RuAl (CsCl prototype), Σ3 (111)[1-10] symmetric tilt grain boundary, Cr on Al site, segregation site: most compressed Al, boundary area per solute atom = 0.62 nm²
functional: r²SCAN
remark: not checked against measurements
energy of the segregated solute minus that of the solute on a substitutional site in bulk RuAl: 0.05 eV